Computed values

- ordered Mg$_{0.4}$Cd$_{0.2}$Zn$_{0.4}$O in Imm2, orthorhombic, Hg substitutional on Zn (Hg$_\text{Zn}$) (site 1 of 2), 1-in-10 replacement: DFT-HSE06 calculated widest gap near the Fermi level 2.320 eV, calculated gap between filled and empty levels 2.320 eV
- Na2TlAs in P21/m, (010) surface, 4.5 Å film: DFT-r2SCAN surface energy 0.4 J/m2
- Al$_{2}$LaZn$_{2}$ in I4/mmm, tetragonal, Hg substitutional on Al (Hg$_\text{Al}$), 1-in-10 replacement: DFT-HSE06 density of states within about 0.4 eV of the Fermi level 0.283 states/eV per atom
- D019 Co$_{3}$Pt, (0001) face, slab thickness = 4.1 Å: DFT-HSE06 calculated band gap 0.0 eV
- AsBaIn in Pnma, orthorhombic: DFT-r2SCAN density of states within about 0.4 eV of the Fermi level 0.178 states/eV per atom
- Cd5SSe2Te2 in Cm, (010) surface, 8.8 Å film: r2SCAN+D4 (remark: doubtful: it includes the strain energy of another functional's geometry) surface energy 0.4 J/m2
- Ba8Pt3Pd2 in C2/m, neutral Pd-on-Pt antisite (site 2 of 2), 26-atom cell, from the pure elements: DFT-PBEsol formation energy 0.6 eV
- VNbW2O10 in P4mm, neutral O vacancy (next to 1 Nb), 28-atom cell: r2SCAN+D3(BJ) largest spin moment on one atom 0.956 μB
- Sr5Se4Te in I4/m, (100) surface, 9.9 Å film: HSE12s+SOC calculated band gap 2.8 eV
- CuTa$_{2}$W in P4/mmm, tetragonal, (110) face, slab thickness = 9.2 Å: DFT-HSE06 density of states within about 0.2 eV of the Fermi level 0.605 states/eV per atom
- Ni$_{2}$PtRu in I$\bar{4}$m2, tetragonal, (100) face, slab thickness = 3.6 Å: DFT-r2SCAN density of states within about 0.2 eV of the Fermi level 0.957 states/eV per atom, spin polarisation near the Fermi level -45.90 %, largest spin moment on one atom 1.915 μB
- K$_{2}$ScTe$_{4}$Y in P2/m, monoclinic, neutral vacancy on the Y sublattice (V$_\text{Y}$), 32 atoms per supercell: DFT-HSE06 calculated widest gap near the Fermi level 1.434 eV, calculated gap between filled and empty levels 0.000 eV, largest spin moment on one atom 0.420 μB